DFT results

DFT (LDA) predicts that ZnSbI (Cmcm) has a wavenumber of the lowest-lying optical phonon at the Brillouin zone centre (negative if imaginary) of 25.74 cm^-1.

DFT-PBEsol predicts that V3Mo5 (P4/mmm) (-1.5% equibiaxial strain in (001)) has a wavenumber of the lowest-lying optical phonon at the Brillouin zone centre (negative if imaginary) of 74.35 cm^-1.

DFT-r2SCAN gives RbNaMgO2 (C2/c) (at 20 GPa) a wavenumber of the lowest-lying optical phonon at the Brillouin zone centre (negative if imaginary) of 81.52 cm^-1, an average high-frequency dielectric constant of 2.899 and a long-wavelength index of refraction (isotropic average) of 1.702.

DFT (LDA) predicts that LaCoH6 (R-3m) (-1.5% biaxial strain in the (0001) plane) has a wavenumber of the lowest-lying optical phonon at the Brillouin zone centre (negative if imaginary) of 114.4 cm^-1, an average high-frequency dielectric constant of 8.812, a long-wavelength index of refraction (isotropic average) of 2.968 and a ne − no of 0.034.